Simulation summary

With HSE06 (on a learned potential's structures, which DFT didn't relax again where its forces were small, with any size correction from that potential's own relaxations, and in HSE06's lattice), we obtain for wolframite-type ScTaO<sub>4</sub> (P2/c, #13) a HSE06 diffusion barrier for interstitial copper along the most favourable path of 0.492 eV.

With HSE06 (on a learned potential's structures, which DFT didn't relax again where its forces were small, with any size correction from that potential's own relaxations, and in HSE06's lattice), we obtain for Sr<sub>6</sub>ScCr(BO<sub>3</sub>)<sub>6</sub> (R-3, #148) a HSE06 diffusion barrier for interstitial copper along the most favourable path of 0.581 eV.

Calculations on AgInW<sub>2</sub>O<sub>8</sub> (P2/c, #13) with HSE06 (on a learned potential's structures, which DFT didn't relax again where its forces were small, with any size correction from that potential's own relaxations, and in HSE06's lattice) yield a HSE06 diffusion barrier for interstitial copper along the most favourable path of 0.17 eV.

Calculations on Na<sub>2</sub>SnTeO<sub>6</sub> (P2<sub>1</sub>/c, #14) (ion: Cu, by: interstitial, directions: 1) with a search for hops corrected in HSE06 (with a learned potential, which alone relaxed some or all structures) (remark: here with no correction for the supercell's size) yield a HSE06 diffusion barrier for interstitial copper along the most favourable path of 0.52 eV.

Calculations on Fe<sub>2</sub>Ge<sub>3</sub>O<sub>8</sub> (C2/m, #12) with HSE06 (on a learned potential's structures, which DFT didn't relax again where its forces were small, with any size correction from that potential's own relaxations, and in HSE06's lattice) yield a HSE06 diffusion barrier for interstitial copper along the most favourable path of 0.086 eV.

Calculations on V<sub>3</sub>MoO<sub>6</sub> (R3, #146) with HSE06 (on a learned potential's structures, which DFT didn't relax again where its forces were small, with any size correction from that potential's own relaxations, and in HSE06's lattice) yield a HSE06 diffusion barrier for interstitial copper along the most favourable path of 2.023 eV.

Calculations on MgMnO<sub>3</sub> ilmenite with HSE06 (on a learned potential's structures, which DFT didn't relax again where its forces were small, with any size correction from that potential's own relaxations, and in HSE06's lattice) yield a HSE06 diffusion barrier for interstitial copper along the most favourable path of 2.459 eV.

With a search for hops corrected in HSE06 (with a learned potential, which alone relaxed some or all structures), we obtain for Mg<sub>3</sub>MoO<sub>6</sub> (R-3, #148) (ion: Cu, by: interstitial, directions: 1) (remark: here with no correction for the supercell's size) a HSE06 diffusion barrier for interstitial copper along the most favourable path of 0.597 eV.

With a search for hops corrected in HSE06 (with a learned potential, which alone relaxed some or all structures), we obtain for CaGeN (P4/nmm, #129) a HSE06 diffusion barrier for interstitial copper along the most favourable path of 1.412 eV.

With a search for hops corrected in HSE06 (with a learned potential, which alone relaxed some or all structures), we obtain for Sc<sub>2</sub>Ge<sub>2</sub>O<sub>7</sub> (P2<sub>1</sub>/c, #14) (remark: here with no correction for the supercell's size) a HSE06 diffusion barrier for interstitial copper along the most favourable path of 0.953 eV.

With a search for hops corrected in HSE06 (with a learned potential, which alone relaxed some or all structures), we obtain for MgMnTi<sub>2</sub>O<sub>6</sub> (R3, #146) (ion: Cu, by: interstitial, directions: 1) a HSE06 diffusion barrier for interstitial copper along the most favourable path of 0.51 eV.

Calculations on LaVO<sub>4</sub> (P2<sub>1</sub>/c, #14) with a search for hops corrected in HSE06 (with a learned potential, which alone relaxed some or all structures) yield a HSE06 diffusion barrier for interstitial copper along the most favourable path of 1.184 eV.

Calculations on BaSi4O9 (P321) with a search for hops corrected in HSE06 (with a learned potential, which alone relaxed some or all structures) yield a HSE06 diffusion barrier for interstitial copper along the most favourable path of 1.311 eV.

With a search for hops corrected in HSE06 (with a learned potential, which alone relaxed some or all structures), we obtain for Ca<sub>3</sub>Ga<sub>2</sub>N<sub>4</sub> (C2/c, #15) a HSE06 diffusion barrier for interstitial copper along the most favourable path of 1.113 eV.

With HSE06 (on a learned potential's structures, which DFT didn't relax again where its forces were small, with any size correction from that potential's own relaxations, and in HSE06's lattice), we obtain for V2SiO5 (I41/amd) a HSE06 diffusion barrier for interstitial copper along the most favourable path of 1.413 eV.

Calculations on BiAlO<sub>3</sub> (Pcca, #54) (ion: Cu, by: interstitial, directions: 1) with HSE06 (on a learned potential's structures, which DFT didn't relax again where its forces were small, with any size correction from that potential's own relaxations, and in HSE06's lattice) yield a HSE06 diffusion barrier for interstitial copper along the most favourable path of 0.715 eV.

With HSE06 (on a learned potential's structures, which DFT didn't relax again where its forces were small, with any size correction from that potential's own relaxations, and in HSE06's lattice), we obtain for Gd<sub>2</sub>Ti<sub>2</sub>O<sub>7</sub> pyrochlore a HSE06 diffusion barrier for interstitial copper along the most favourable path of 1.417 eV.

With a search for hops corrected in HSE06 (with a learned potential, which alone relaxed some or all structures), we obtain for CdCN<sub>2</sub> (R-3m, #166) (remark: here with no correction for the supercell's size) a HSE06 diffusion barrier for interstitial copper along the most favourable path of 0.623 eV.

With HSE06 (on a learned potential's structures, which DFT didn't relax again where its forces were small, with any size correction from that potential's own relaxations, and in HSE06's lattice), we obtain for FeVSbO<sub>6</sub> (P4<sub>2</sub>nm, #102) a HSE06 diffusion barrier for interstitial copper along the most favourable path of 1.151 eV.

Calculations on GeSiO<sub>4</sub> (P3<sub>1</sub>21, #152) (ion: Cu, by: interstitial, directions: 1) with HSE06 (on a learned potential's structures, which DFT didn't relax again where its forces were small, with any size correction from that potential's own relaxations, and in HSE06's lattice) yield a HSE06 diffusion barrier for interstitial copper along the most favourable path of 0.095 eV.

Calculations on ZnMn<sub>2</sub>O<sub>4</sub> (I4<sub>1</sub>/amd, #141) with HSE06 (on a learned potential's structures, which DFT didn't relax again where its forces were small, with any size correction from that potential's own relaxations, and in HSE06's lattice) (remark: here with no correction for the supercell's size) yield a HSE06 diffusion barrier for interstitial copper along the most favourable path of 0.267 eV.

Calculations on Sr<sub>6</sub>YRh(BO<sub>3</sub>)<sub>6</sub> (R-3, #148) with a search for hops corrected in HSE06 (with a learned potential, which alone relaxed some or all structures) yield a HSE06 diffusion barrier for interstitial copper along the most favourable path of 0.648 eV.

Calculations on pyrochlore Pr<sub>2</sub>Sn<sub>2</sub>O<sub>7</sub> with HSE06 (on a learned potential's structures, which DFT didn't relax again where its forces were small, with any size correction from that potential's own relaxations, and in HSE06's lattice) yield a HSE06 diffusion barrier for interstitial copper along the most favourable path of 1.725 eV.

With a search for hops corrected in HSE06 (with a learned potential, which alone relaxed some or all structures), we obtain for H-type La2Si2O7 (P-1) a HSE06 diffusion barrier for interstitial copper along the most favourable path of 0.753 eV.